Calculated properties

BN (boron nitride) (F-43m), C_B-Si_B complex, charge 0, Cs symmetry | RPBE at r²SCAN's lattice | average distance between the defect C atom and 3 neighboring N atoms: 1.498 Å | average distance between the defect Si atom and 3 neighboring N atoms: 1.700 Å